First-principles data

[r2SCAN+rVV10] intermetallic Mo₅RuAl₂ [P-4m2], neutral aluminum antisite on the molybdenum site (site 1 of 2), vs. pure elements, 32 atoms/cell: formation energy = -0.24 eV
[r2SCAN+rVV10] potassium chromium disulfide (KCrS₂) [R3m], neutral missing sulfur atom (site 2 of 2), vs. pure elements, 28 atoms/cell: formation energy = 3.90 eV
[GGA-PBEsol] iron gallium germanide (Fe₃GaGe₂) [P6/mmm], neutral missing iron atom, vs. pure elements, 36 atoms/cell: formation energy = 1.42 eV
[optB88-vdW] indium aluminum nitride (InAl₇N₈) [Pm], neutral missing nitrogen atom (site 5 of 8), vs. pure elements, 32 atoms/cell (remark: doubtful: it includes the strain energy of another functional's geometry): formation energy = 5.93 eV